Simulation summary

According to rev-vdW-DF2, the band of the O-H stretch of hydrogen-bonded OH bonded to Ru and Si (one mode per cell) at the reacting site before the step O-H* + O-Ru(C5H5)* → (O)2Ru* + CpH (earlier: RuCp2 binds at O-H and loses Cp as CpH) on amorphous SiO2 with 4.1 OH/nm² (cell covering 1.5 square nanometres) (remark: such values missed their lab check in r2SCAN+rVV10; one small patch, and a learned potential made the glass) has a harmonic vibrational frequency of 3161 cm-1. According to rev-vdW-DF2, the band of the O-H stretch of hydrogen-bonded OH bonded to two Hf (3 modes per cell) at the reacting site before the step O-H* + TiCl4 → O-TiCl3* + HCl on hydroxylated monoclinic HfO2(-111), with 2.3 terminal OH and 2.3 bridging OH per nm² (1.3 nm² cell) (remark: such values missed their lab check in r2SCAN+rVV10) has an intensity-weighted ⟨ν̃_harm⟩ of 2946 cm-1. At the PBEsol level, the band of the antisymmetric C-H stretch of CH3 bonded to three Mo (one mode per cell) at the reacting site after the step AlMe2(OiPr) → AlMe(OiPr)* + Me* on bare Mo(110) (1.1 nm² cell) (remark: such values missed their lab check in r2SCAN+rVV10; the product may have lower forms) shows a harmonic vibrational frequency of 2646 cm-1. At the rev-vdW-DF2 level, the band of the Si-O stretch of OH bonded to Si (mixed with the bend of OH bonded to Si; motion of the slab's own bonds; the lower in wavenumber of 2 such; 2 modes per cell) at the reacting site before the step O-H* + Hf(NMe2)4 → O-Hf(NMe2)3* + HNMe2 on Si0.5Ge0.5(100) surface with OH on the dimer Si and H on the dimer Ge, in a zigzag pattern along each row (cell covering 1.2 square nanometres) (remark: one random arrangement of the alloy) shows an intensity-weighted ⟨ν̃_harm⟩ of 771 cm-1. At the r2SCAN+rVV10 level, the band of the rock of CH3 bonded to N (mixed with the antisymmetric N-C stretch of CH3 bonded to N; the 3rd highest in wavenumber of 3 such; 2 modes per cell) at the reacting site after the step Si-H* + Mo(NtBu)2(NMe2)2 → Si-Mo(NtBu)2(NMe2)* + HNMe2 on 2×1-reconstructed (100) face of silicon with one hydrogen atom chemisorbed on every dimer atom (cell covering 1.2 square nanometres) (remark: the product may have lower forms) shows an intensity-weighted ⟨ν̃_harm⟩ of 1064 cm-1 and a harmonic wavenumber after deuteration (H → D) of 825 cm-1. At the PBEsol at r2SCAN's lattice level, a pair made of B at the Ga position and In at the Ga position (B_Ga–In_Ga) in hexagonal GaN (charge 0, C1 symmetry, local vibrational mode: the 2nd highest of 7 found about its light atoms) (remark: the defect has a further local mode, which wasn't calculated; may lie within the host's longitudinal optical band) shows a harmonic frequency of 749 cm-1. According to HSE06 at r2SCAN's lattice, Hf on Al's site next to interstitial H in theta-Al2O3 (C2/m) (charge -2, Cs symmetry, local vibrational mode: the 3rd highest of 3) has a vibrational wavenumber in the harmonic approximation using a cell with 100 sites and a single k point of 1294 cm-1. According to PBEsol, the band of the in-plane vibration of H bonded to three Ru (mixed with the up-and-down vibration of H bonded to three Ru; the higher in wavenumber of 2 such; 3 modes per cell) at the reacting site after the step SiH3* → SiH2* + H* (earlier: SiH4 dissociates at its bond to H) on clean Ru(0001) (cell covering 1.0 square nanometres) (remark: such values missed their lab check in r2SCAN+rVV10; other bonds also changed, which the equation doesn't show; the product may have lower forms) has an intensity-weighted ⟨ν̃_harm⟩ of 776 cm-1.